According to r2SCAN meta-GGA, an O vacancy with added NH near the interface of HfO2/SiO2 on Si(001) (model 2) (distance from interface 1 0.0 Å, within Si, upper (001) face adjoining SiO$_{2}$) (remark: one site in one model; shallow levels aren't counted) has a stable charge across the gap of Si of 0.00 e.
At the HSE06 hybrid DFT level, an O vacancy with added NH near the interface of SiO2 on Si(001) (model 2) (0.2 Å into the a-SiO$_{2}$ from interface 1) (remark: one site in one model; shallow levels aren't counted) shows a stable charge across the gap of Si of 0.00 e.